First-principles data

melt-quenched amorphous InGaZnO₄ (quench rate 270 K/ps), H atom (neighbours Zn at 1.65 Å (which has 3 O), Ga at 1.70 Å (4 O); nearest O at 2.43 and 2.44 Å) at an O vacancy holding one H (charge 0; as H on metal; the missing O was bonded to 1 In, 1 Ga and 1 Zn; nearest metals Zn at 1.4 Å, Ga at 2.0 Å, In at 3.0 Å, In at 3.2 Å and Ga at 3.3 Å); LAK on r²SCAN geometries (remark: not checked against measurements; a learned potential made the glass; it may ionize in a larger cell; this form is never the stable one in HSE06); isotropic ¹H hyperfine coupling: 11.9 MHz; principal ¹H hyperfine value (smallest in size): 10.5 MHz; principal ¹H hyperfine value (middle in size): 11.3 MHz; principal ¹H hyperfine value (largest in size): 13.7 MHz
amorphous SiO2 with 2.1 OSiMe3 and 2.1 OH per nm², surface C atom (bonded to 3 H, and to C of the adsorbate; 0.4 Å above the adsorbate-free surface's top heavy atom) beside reacted HCOOH (turned into C2H5O2 (with CH3 from the slab, on Si)), surface coverage 0.69 nm⁻²; PBEsol ΔSCF on r²SCAN+rVV10 geometries (remark: its lab check passed, but had no case like this; one small patch, and a learned potential made the glass; the surface is metastable, as it has a lower form; other products may be lower); core-level C 1s binding energy (from the vacuum level of the adsorbate-free surface, calibrated to one measured line): 289.65 eV